We ran DFT (PBEsol) on the (100) surface of beta-PbO2 [P42/mnm] (7.5 Å film) and found that its electron affinity is 7.08 eV.
We ran hybrid DFT (HSE06) on a (101)-oriented surface of Al2HfTa2 [P4/mbm, no. 127] (10.8 Å film) and found that its calculated electronic band gap is 0.00 eV.
We ran PET-OMat-S (machine-learned potential) on GeMnRhRu [F-43m, no. 216] and found that its cell volume per atom is 13.8 Å3/atom.
When a Te_Zn center in OZn (5.56% Te) is calculated with DFT (PBEsol), the unit cell dimension a is 3.254 angstrom, the lattice parameter c is 5.308 angstrom, the average nearest-neighbor distance at the 4-coordinate dopant site is 2.338 angstrom and the volumetric strain based on volume per atom is 3.363 %.
When CuCo2Ge2 [P2/c] is calculated with DFT (r2SCAN), the density of states N(E) averaged over approximately EF ± 0.4 eV is 0.456 states/eV per atom, the DOS spin polarization near EF is -4.06 % and the maximum spin magnetic moment on a single atom is 0.761 μB.
We ran hybrid DFT (HSE06) on a V_H[0] center (next to 1 O) in CoH6K2O8P2 [C2/m, no. 12] (38-atom cell) and found that its calculated occupied-unoccupied gap is 2.267 eV, its M_tot per cell is 7 μB and its maximum spin magnetic moment on a single atom is 3.158 μB.
We ran DFT (r2SCAN) on NiPt4Si3Sr2 [P-4m2, no. 115] and found that its unit cell dimension a is 4.276 angstrom and its lattice parameter c is 9.919 angstrom.
When the (110) surface of PdSn [Pnma] (5.0 Å film) is calculated with hybrid DFT (HSE06) (remark: doubtful), the density of states N(E) averaged over approximately EF ± 0.2 eV is 0.226 states/eV per atom.
When Cu3S4Ti [P-43m, no. 215] is calculated with hybrid DFT (HSE06), the density of states N(E) averaged over approximately EF ± 0.4 eV is 0.625 states/eV per atom.
When a N_C[0] center in CN5NbTi5 [P3m1, no. 156] (48-atom cell, from the pure elements) is calculated with DFT (r2SCAN) (remark: doubtful: the cells may differ in a second way, such as a distortion that only some of them made, so their differences needn't come from the stated change), the energy of formation is -1.81 eV.
When a Cd_Ta center in 6H-Ba4O9Ta2 [P63/m, no. 176] (1 in 4) is calculated with BLYP, the M_tot per cell is 3 μB and the maximum spin magnetic moment on a single atom is 0.503 μB.
We ran DFT (PBEsol) on a V_Ba[0] center (site 2 of 2) in Ba3NiO9Ru2 [P-3m1, no. 164] (30-atom cell, from the pure elements) (remark: not the ground state; doubtful) and found that its energy of formation is 6.77 eV.